Calculated properties

With PBEsol, we obtain for α-Hf a Debye temperature derived from elastic moduli of 241.1 K. Experiment gives it a Debye temperature of 252 K (hex).

With optB88-vdW, we obtain for B2 MgAg in Pm-3m a Debye temperature derived from elastic moduli of 274.4 K.

With PBEsol, we obtain for B2 BePd in Pm-3m a Debye temperature derived from elastic moduli of 431.2 K.